Calculated properties

- Cl-terminated Si(110), reaction SiH4(g) + Cl* → H* + SiH3Cl(g) (exchange with a surface group; the two bonds swap partners) at a surface Si atom, lateral cell area of 1.25 nm²: ωB97M-V//r2SCAN+rVV10 (remark: not checked against measurements; includes the strain of a crowded layer) energy barrier measured from the adsorbed state 2.38 eV, apparent barrier referenced to separated reactants 2.19 eV, Ea,rev (from adsorbed products) 2.91 eV, overall kinetic barrier for reaction and desorption (largest cumulative climb between any state and a later one) 2.38 eV
- amorphous Si3N4 with 4.3 NH2 and 4.3 NH per nm², reaction N-H* + Si2H6 → N-SiH2(SiH3)* + H2, 1.16 nm² cell: rev-vdW-DF2//r2SCAN+rVV10 (remark: r2SCAN+rVV10 missed its lab check on barriers; a lower path may exist; its edge-sharing tetrahedra may be unusually reactive; one patch of a glass that a learned potential made; the slab has a lower form) reaction barrier from the adsorbed state 1.34 eV, transition-state energy referenced to the reactants at infinite separation 0.88 eV
- amorphous SiO2 with 4.1 OH per 100 Å² of surface, reaction OH* + MeSO3H → O3SMe* + H2O (MeSO3H = methanesulfonic acid), slab cell with a surface area of 1.45 nm²: r2SCAN+rVV10 (remark: this method missed its lab check on barriers; one patch of a glass that a learned potential made; the slab has a lower form) reaction barrier from the adsorbed state 0.64 eV, transition-state energy referenced to the reactants at infinite separation -0.60 eV
- amorphous HfO2 with 6.7 OH per 100 Å² of surface, reaction C3H9OSi* + H2O → C3H10OSi + OH* at a full inhibitor layer of methoxytrimethylsilane (bound by SiMe3(OMe) + H* → SiC3H9* + CH4O; 2.5 per nm²), slab cell with a surface area of 1.19 nm²: ωB97M-V//r2SCAN+rVV10 (remark: r2SCAN+rVV10 missed its lab check on layers' densities and losses; one patch of a glass that a learned potential made) reaction barrier from the adsorbed state 1.17 eV, transition-state energy referenced to the reactants at infinite separation 0.15 eV, final-state energy with products adsorbed, relative to reactants at infinite separation -0.11 eV, net reaction energy with reactants and products at infinite separation 0.55 eV, by-product desorption energy 0.66 eV
- bare Si(001)-2×1 surface with one Ga atom buried just below the reaction site, reaction PH3(g) → PH2* + H* (dissociative adsorption) at the two atoms of one dimer (bare Si and bare Si), lateral cell area of 2.36 nm²: rev-vdW-DF2//r2SCAN+rVV10 (remark: r2SCAN+rVV10 missed its lab check on barriers; the adsorbed state is at another site) energy barrier measured from the adsorbed state 0.73 eV
- a-Si:H (10% H, H12Si108 cell), reaction Si-Si + NH3 → Si-NH2 + H-Si of one molecule with one Si-Si bond, at a 2.36 Å bond chosen as representative, where the Si under attack is bound to 4 Si and the departing Si to 4 Si, the latter's back bonds at 88°, 102° and 111° to the bond: rev-vdW-DF2 on r2SCAN+rVV10 geometries (remark: barely checked against measurements; a learned potential made the glass; other bonds change too; probably about 0.2 eV too low, to judge by coupled cluster on molecules; includes the molecule's move from another atom, where it may react more easily; a higher saddle may lie on the way) energy barrier relative to the most stable pre-reaction complex at the bond 1.89 eV
- clean Ru(0001), reaction C5H7O2* + NH3 → Hacac + NH2* at a full inhibitor layer of acetylacetone (enol) (bound by Hacac → C5H7O2* + ½ H2; 2.5 per nm²), slab cell with a surface area of 1.57 nm²: r2SCAN+rVV10 (remark: this method missed its lab check on layers' densities and losses; a higher saddle may lie on the way) reaction barrier from the adsorbed state 1.49 eV, transition-state energy referenced to the reactants at infinite separation 0.66 eV
- otherwise H-covered Si(110), reaction GeH3* + H* → GeH2* + H2(g) (elimination from an adsorbed fragment; the group's H leaves with the other site's H) at two bonded surface atoms (Ge-GeH3 and Ge-H), 1.25 nm² cell: HSE06-D3(BJ)//r2SCAN+rVV10 (remark: not checked against measurements; may be too high, as the path was followed without spin) E_act 1.98 eV
- GaN (10-10) surface, NH2:Ga = 1:1 and H:N = 1:1 in the top layer, NH2 on Ga and H on N, reaction N-GaMe2* + H → N-GaMe(CH2)* + H2 (hydrogen abstraction by a radical; following N-H* + GaMe3 → N-GaMe2* + CH4; the grafted Ga is bonded to one N and one NH2 of the surface), lateral cell area of 0.99 nm²: HSE06-D3(BJ)//r2SCAN+rVV10 (remark: not checked against measurements) energy barrier measured from the adsorbed state 0.29 eV, apparent barrier referenced to separated reactants 0.25 eV, Ea,rev (from adsorbed products) 0.38 eV, overall kinetic barrier for reaction and desorption (largest cumulative climb between any state and a later one) 0.29 eV
- clean W(110), reaction SiMe2Cl2 → SiC2H6* + Cl* + Cl* (in which further bonds part too; SiMe2Cl2 = dichlorodimethylsilane), slab cell with a surface area of 1.13 nm²: optB88-vdW//r2SCAN+rVV10 (remark: r2SCAN+rVV10 missed its lab check on barriers) reaction barrier from the adsorbed state 0.43 eV, transition-state energy referenced to the reactants at infinite separation -0.30 eV
- strained Si0.75Ge0.25(001)-(2×1):H, lattice-matched in plane to Si (strain −1.0%), reaction SiH4(g) + H* → SiH3* + H2(g) (exchange with a surface group; the molecule's Si atom gives one of its own H atoms to the leaving group, and takes the surface's) at a surface Si atom, lateral cell area of 2.36 nm²: rev-vdW-DF2//r2SCAN+rVV10 (remark: not checked against measurements; one random arrangement of the alloy) energy barrier measured from the adsorbed state 2.24 eV, apparent barrier referenced to separated reactants 2.05 eV, Ea,rev (from adsorbed products) 2.29 eV, overall kinetic barrier for reaction and desorption (largest cumulative climb between any state and a later one) 2.24 eV
- fluorinated β-Ga2O3(010), with 11.6 F per nm², ligand transfer F* + HCOOH → HCOO* + HF, which hands HCOO to a top Ga atom (originally bonded to 3 F and 2 O), 1.37 nm² cell: rev-vdW-DF2//r2SCAN+rVV10 (remark: r2SCAN+rVV10 missed its lab check on barriers; a lower path may exist; the barrier may be largely the molecule's release from another site; the saddle may be that of another motion; the surface is metastable, as it has a lower form) energy barrier from the adsorbed state 1.08 eV, energy of the TS referenced to the separated reactants -0.33 eV, reverse activation barrier relative to the adsorbed products 1.00 eV